[DFT-HSE06] ZrO2 in the tetragonal P42/nmc phase with 12.5% lanthanum and 6.25% molybdenum substitution on the cation sublattice, zero stress, one Zr26La4Mo2O64 special quasirandom structure (SQS) (remark: not checked against measurements; the tetragonal cell is distorted, and is tetragonal only on average): calculated bandgap (counting any defect levels) = 3.94 eV